Simulation summary

A Hf atom (bonded to 6 O at 2.05 to 2.43 Å and 1 N at 2.09 Å; bonded to the added N; 2.8 Å into the orthorhombic Hf0.5Zr0.5O2 from the electrode's outer plane that the polarization points towards) at N on O's site (1.5 Å outside the electrode's outer plane that the polarization points towards) in a stack of TiN(111)/o-Hf0.5Zr0.5O2/TiN(111) capacitor with 5.6 excess O atoms/nm² was studied in r2SCAN ΔSCF (remark: atoms' shifts narrowly missed their lab check; one small model of the interface; the oxide has a head-to-head domain wall; a final state screened by an electron from the metal, up to 1 eV under the poorly screened one; the oxide's binding energies are probably too high), where its Hf 4f binding energy relative to gas-phase HfF4 (solid referenced to the Fermi level, gas to the vacuum level) equals -8.56 eV.
Within PBEsol ΔSCF on r2SCAN geometries, a Hf atom (bonded to 6 O at 2.02 to 2.21 Å and 1 H at 2.15 Å; bonded to the added H; 3.2 Å into the monoclinic HfO2(010) from the electrode's outer plane) at H on O's site (1.8 Å into the monoclinic HfO2(010) from the electrode's outer plane) in a stack of monoclinic HfO2(010) sandwiched between Mo(110) electrodes with 5.6 additional O atoms/nm² (remark: atoms' shifts narrowly missed their lab check; one small model of the interface; a final state screened by an electron from the metal, up to 1 eV under the poorly screened one; the oxide's binding energies are probably too high) is found to have a Hf 4f binding energy relative to gas-phase HfF4 (solid referenced to the Fermi level, gas to the vacuum level) of -8.71 eV.